zinc-blende gallium arsenide in F-43m, #216, silver-for-gallium substitution, in its lowest form at each charge / DFT-HSE06 (remark: it may have changed its form) / thermodynamic transition level (0/-1) relative to the valence band maximum, uniaxial stress along [110] giving +1% strain, energetically preferred orientation: 0.264 eV